DFT results

We ran HSE06 on BaHOBr (#186) and found that its computed band gap is 5.8 eV. When Mg2HgO3 (P4/nmm) is calculated with HSE06 (remark: doubtful: it includes the strain energy of another functional's geometry), the ΔEf is -1.8 eV/atom. When SnZnBr6 (#148) is calculated with mTASK, the computed band gap is 1.9 eV. We ran SevenNet-0 (machine-learned potential) on W3Nb (#71) (under 2 GPa pressure) and found that its average volume per atom is 17 A^3/atom.